First-principles data

With r2SCAN, we obtain for Zn2Zr4O (P-1, no. 2) a unit-cell edge length a of 3.384 Å, a b of 5.851 Å, a c of 6.773 Å, a theoretical density of 6.918 g cm⁻³, an average nearest-neighbor distance of 2.340 Å and an average Zn nearest-neighbor distance of 2.464 Å.
With r2SCAN+SOC, we obtain for neutral antisite aluminum on the arsenic sublattice (AlAs) (site 1 of 2) in Al2In2NAs3 (Amm2, no. 38) (32-atom supercell, referenced to the pure elements) (remark: doubtful: it includes the strain energy of another functional's geometry) a defect formation enthalpy ΔHf of 2.23 eV.
With PET-OMat-S (machine-learned potential), we obtain for Mg4Ce2PtCu (Amm2) a V/N of 22.6 Å³ per atom.
With vdW-DF-C09, we obtain for the (110) surface of HfTi3C2N2 (P4mm) (6.5 Å film) a density of states within about 0.2 eV of the Fermi energy of 0.297 states/eV per atom.
Calculations on Rh4ZrSc5(110) (P4/mmm, no. 123) (9.0 Å thick) with v2-sregTM yield a work function Φ of 3.95 eV.
Calculations on a neutral Au-on-Sc antisite (14-fold site) in Sc4AuAg2In (R-3m) (32-atom cell) with mBEEF yield a density of states within about 0.4 eV of the Fermi energy of 0.637 states/eV per atom.
Calculations on a neutral aluminum interstitial (Al_i) in Al8Ir4V3 (Pm-3m, no. 221) (30-site supercell) with PBEsol+DMFT yield a largest paramagnetic-state d-shell local moment at long times of 2.529 μ_B and a maximum instantaneous local moment of a d shell of 2.905 μ_B.
Calculations on IrCa2Sr(001) (Cmcm, no. 63) (4.6 Å thick) with PBEsol yield a surface energy of 0.56 J m⁻².